Calculated properties

Chevrel-phase KMo6S8 / DFT-r2SCAN / largest atomic magnetic moment: 0.12 μ_B / magnetic polarization J: 0.05 T / unsigned degree of spin polarisation at E_F: 39 % / energy of the lowest non-ferromagnetic order relative to the ferromagnetic state: 4 meV per magnetic atom
Rb11Ni4Te3O19 (P1) / r2SCAN+U (remark: the magnetic order is undecided) / largest atomic magnetic moment: 1.70 μ_B / magnetic polarization J: 0.06 T / unsigned degree of spin polarisation at E_F: 100 % / energy of the lowest non-ferromagnetic order relative to the ferromagnetic state: -1 meV per magnetic atom
KCrF4 (potassium chromium fluoride) (#123) / r2SCAN+U / largest atomic magnetic moment: 2.37 μ_B / magnetic polarization J: 0.00 T / energy of the lowest non-ferromagnetic order relative to the ferromagnetic state: -37 meV per magnetic atom
Cu2MnCl4 (copper manganese chloride) (#82) / r2SCAN+U / largest atomic magnetic moment: 4.34 μ_B / magnetic polarization J: 0.00 T / energy of the lowest non-ferromagnetic order relative to the ferromagnetic state: -1 meV per magnetic atom